- trinickel phosphide (I-4): r2SCAN mean on-site interatomic force constant (IFC) for Ni 144 N/m, mean on-site interatomic force constant (IFC) for P 221 N/m
- YCr(BO3)2 (R-3): r²SCAN+U mean on-site interatomic force constant (IFC) for Y 198 N/m, mean on-site interatomic force constant (IFC) for Cr 372 N/m, mean on-site interatomic force constant (IFC) for B 616 N/m, mean on-site interatomic force constant (IFC) for O 339 N/m
- K3Sc3SnS8 (R-3m): r2SCAN mean on-site interatomic force constant (IFC) for K 38 N/m, mean on-site interatomic force constant (IFC) for Sc 127 N/m, mean on-site interatomic force constant (IFC) for Sn 159 N/m, mean on-site interatomic force constant (IFC) for S 107 N/m
- CaSc2VO6 (P1): r²SCAN+U mean on-site interatomic force constant (IFC) for Ca 160 N/m, mean on-site interatomic force constant (IFC) for Sc 252 N/m, mean on-site interatomic force constant (IFC) for V 341 N/m, mean on-site interatomic force constant (IFC) for O 188 N/m
- AlTaO4 (Pnc2): r2SCAN mean on-site interatomic force constant (IFC) for Al 264 N/m, mean on-site interatomic force constant (IFC) for Ta 572 N/m, mean on-site interatomic force constant (IFC) for O 270 N/m
- Ba2LaCu5S6 (C2/m): r2SCAN mean on-site interatomic force constant (IFC) for Ba 65 N/m, mean on-site interatomic force constant (IFC) for La 141 N/m, mean on-site interatomic force constant (IFC) for Cu 66 N/m, mean on-site interatomic force constant (IFC) for S 106 N/m
- Mg2HfO4 (Fd-3m): r2SCAN mean on-site interatomic force constant (IFC) for Mg 171 N/m, mean on-site interatomic force constant (IFC) for Hf 543 N/m, mean on-site interatomic force constant (IFC) for O 221 N/m
- AuCrTe4 (P2/m): r²SCAN+rVV10 mean on-site interatomic force constant (IFC) for Au 143 N/m, mean on-site interatomic force constant (IFC) for Cr 138 N/m, mean on-site interatomic force constant (IFC) for Te 103 N/m
- Ba5Bi3O (I4/mcm): r²SCAN+rVV10 mean on-site interatomic force constant (IFC) for Ba 59 N/m, mean on-site interatomic force constant (IFC) for Bi 49 N/m, mean on-site interatomic force constant (IFC) for O 80 N/m
- BaCa2Ti2H14 (I4/mmm): r2SCAN mean on-site interatomic force constant (IFC) for Ba 72 N/m, mean on-site interatomic force constant (IFC) for Ca 92 N/m, mean on-site interatomic force constant (IFC) for Ti 454 N/m, mean on-site interatomic force constant (IFC) for H 67 N/m
- VMoF6 (R-3): r²SCAN+U mean on-site interatomic force constant (IFC) for V 396 N/m, mean on-site interatomic force constant (IFC) for Mo 420 N/m, mean on-site interatomic force constant (IFC) for F 133 N/m
- L12 Pd3Cu: r2SCAN mean on-site interatomic force constant (IFC) for Pd 155 N/m, mean on-site interatomic force constant (IFC) for Cu 92 N/m